DFT results

Crystal & Symmetry & System & Method & Remark & Result \\
\hline
wolframite indium orthoniobate & - & - & G0W0 with the Bethe-Salpeter equation (from r2SCAN) & - & G0W0-BSE energy of the first direct exciton 4.64 eV; theoretical excitonic binding energy entering the optical bandgap 0.64 eV \\
triclinic V(PO$_4$)(OH) & P$\bar{1}$ & - & r2SCAN+U & - & shear modulus 50 GPa; elastic modulus (E) 126 GPa \\
triclinic Bi$_6$ZrO$_{12}$ & P1 & - & r2SCAN, without spin-orbit coupling, over all directions & - & electron effective mass 1.89 m₀ \\
orthorhombic Sr$_2$Au$_3$Bi & Pmmn & - & r2SCAN & - & total magnetic moment per atom 0.00 μB per atom \\
tetragonal Li$_2$SrGeTe$_4$ & I$\bar{4}$2m & - & HSE06 & - & theoretical minimum direct band gap 0.81 eV; theoretical band gap including spin-orbit coupling 0.81 eV \\
chalcopyrite magnesium silicon arsenide & - & (116) slab & r2SCAN+rVV10 & - & E$_{surf}$ 0.97 J/m² \\
monoclinic Cs$_2$(O$_2$)Br & C2/m & - & rev-vdW-DF2 & - & mean atomic volume 33.1 Å3/atom \\
monoclinic PTeSe$_3$ & P2$_1$/m & - & r2SCAN+rVV10 & - & formation enthalpy 0.08 eV atom⁻¹ \\
rhombohedral Fe$_3$O$_2$(O$_2$)$_3$ & R$\bar{3}$m & - & r2SCAN+U & - & D$_{calc}$ 4.12 g/cm^3; decomposition energy ΔE$_d$ (compound minus competing phases) 257 meV per atom; DOS at E$_F$ 0.06 per eV per atom \\
rhombohedral CdInPSe & R3m & - & strained cells' levels (r2SCAN, without spin-orbit coupling) & - & valence-band deformation potential 1.9 eV \\
C5N4 & I-4 & - & r2SCAN & - & formation enthalpy 0.41 eV atom⁻¹ \\
orthorhombic HfSnO$_4$ & Cmmm & - & r2SCAN & - & D$_{calc}$ 8.09 g/cm^3; decomposition energy ΔE$_d$ (compound minus competing phases) 26 meV per atom; cohesive energy per atom 6.31 eV atom⁻¹ \\
orthorhombic MoPt$_2$ & Immm & - & r2SCAN+rVV10 & - & signed spin polarisation of the current (majority +, minority −) 0.00 %; Fermi velocity (RMS average) 5.99 10⁵ m/s; lowest plasma frequency ω$_p$ along any direction 4.41 eV; electron mean free path–resistivity product λρ_0 8.5 10⁻¹⁶ Ω m²; ρ$_{0λ}$ along the optimal transport axis 5.1 10⁻¹⁶ Ω m²; worst-axis ρλ product 15.0 10⁻¹⁶ Ω m² \\
Cu2TiO3 & Cmc21 & - & r2SCAN & - & κ$_{lat}$ along the a axis at 300 K from the phonon Boltzmann equation in r2SCAN 2.31 W/m-K; b-axis lattice thermal conductivity at 300 K from the Boltzmann transport equation with r2SCAN 2.17 W/m-K; lattice thermal conductivity κ$_L$ in the c direction at 300 K from the phonon BTE with the r2SCAN functional 1.48 W/m-K; phonon mean free path at 50% cumulative lattice thermal conductivity at 300 K (BTE, r2SCAN) 3.4 nm; average LTC at 300 K excluding isotope scattering, from r2SCAN Boltzmann transport calculations 2.00 W/m-K; r2SCAN BTE 4ph share of heat-carrying phonon scattering at T = 300 K 29.0 % \\
rhombohedral MgNi$_4$Al$_3$ & R$\bar{3}$m & - & r2SCAN & - & total magnetic moment per atom 0.00 μB per atom \\
rhombohedral SrZr$_3$N$_4$ & R$\bar{3}$m & (01$\bar{1}$8) slab & r2SCAN & - & WF 1.78 eV \\
rhombohedral YZrN$_2$ & R$\bar{3}$m & spin-orbit: if heavy & r2SCAN with the coupling to phonons & - & Sommerfeld coefficient γ (r2SCAN, SOC-corrected where applicable) 3.20 mJ/(mol K²) \\
LiTa2Se4 & Pnnm & - & r2SCAN+rVV10 & - & unscreened plasma frequency along a 3.05 eV; plasma frequency ω$_p$ along b 1.30 eV; c-axis plasma frequency 2.88 eV; largest principal value of the plasma frequency tensor 3.05 eV \\
trigonal Y$_6$FeSi$_2$S$_{14}$ & P3 & - & r2SCAN & without scattering by spins & κ$_{lat}$ along the a axis at 300 K from the phonon Boltzmann equation in r2SCAN 0.93 W/m-K; b-axis lattice thermal conductivity at 300 K from the Boltzmann transport equation with r2SCAN 0.93 W/m-K; lattice thermal conductivity κ$_L$ in the c direction at 300 K from the phonon BTE with the r2SCAN functional 1.23 W/m-K; average LTC at 300 K excluding isotope scattering, from r2SCAN Boltzmann transport calculations 1.04 W/m-K; r2SCAN Boltzmann-transport lattice thermal conductivity κ$_l$ along the best-conducting direction at 300 K 1.23 W/m-K \\
trigonal Cs$_2$NbF$_6$ & P$\bar{3}$m1 & - & r2SCAN & - & bulk modulus K 26 GPa \\
trigonal MnCoCuGe$_2$ & P3m1 & - & r2SCAN & - & bulk modulus K 126 GPa \\
tetragonal GaSiO$_3$ & I4$_1$/a & (112) slab & r2SCAN & may be polar & E$_{surf}$ 0.92 J/m² \\
trigonal ZrTiInN & P$\bar{3}$m1 & temperature: 300, mass of: In, mass: 300.0 & Boltzmann equation in the hybrid HSE06, with In's mass set to 300 & - & average phonon linewidth-to-frequency ratio at 300 K from the HSE06 Boltzmann transport equation with the mass of one element altered 0.73 %; proportion of lattice thermal conductivity due to interband phonon tunnelling at 300 K (Boltzmann transport, HSE06, modified mass for one element) 0.55 %; Γ$_{4ph}$/Γ$_{total}$ of heat-carrying modes (300 K, BTE, HSE06, modified mass for one element) 9.9 %; MFP above which phonons carry half of the heat at 300 K (HSE06 Boltzmann transport, mass of one element altered) 41.7 nm \\
orthorhombic MoCoB$_2$ & Pnma & (112) slab & r2SCAN & - & WF 5.08 eV \\